TlYSe2 in P63/mmc was studied in LDA, where its calculated minimum direct band gap equals 1.77 eV.

Within r²SCAN, U2O2Cl5 in C2/m is found to have a calculated minimum direct band gap of 0.62 eV.

Fr2SeBr6 in Fm-3m was studied in HSE06, where its calculated minimum direct band gap equals 2.81 eV.

Within HSE06, CaZnOTe in P6₃mc is found to have a calculated minimum direct band gap of 2.43 eV, a theoretical density of 4.78 g cm⁻³ and an energy relative to competing phases of 117 meV per atom.

Sr₂MnInO₅ in Ima2 was studied in HSE06, where its calculated minimum direct band gap equals 3.24 eV.

K2MnCl4 in Fd-3m was studied in r2SCAN+U+rVV10, where its calculated minimum direct band gap equals 4.82 eV.

CuZnO₂ in C2/m was studied in r²SCAN, where its calculated minimum direct band gap equals 1.49 eV.

LiBe₃AlO₅ in P6₃mc was studied in HSE06, where its calculated minimum direct band gap equals 9.15 eV.

LaI₃ in P6₃/m was studied in HSE06, where its calculated minimum direct band gap equals 3.29 eV.

Within HSE06, Ba₃Pt₃F₁₆ in P1̄ is found to have a calculated minimum direct band gap of 3.13 eV.

Rb₂SnBr₅Cl in Cm was studied in HSE06, where its calculated minimum direct band gap equals 2.31 eV.

Within HSE06, LuAuTe₂ in P3̄m1 is found to have a calculated minimum direct band gap of 1.36 eV.